[r2SCAN+U] bonaccordite (BFeNi₂O₅): electron mass (along c) = 0.79 m_e
[r²SCAN] MnPd₁₄Ti in P4/mmm: mean Bader charge (Ti) = 1.62 e, mean Bader charge (Mn) = 0.99 e, mean Bader charge (Pd) = -0.19 e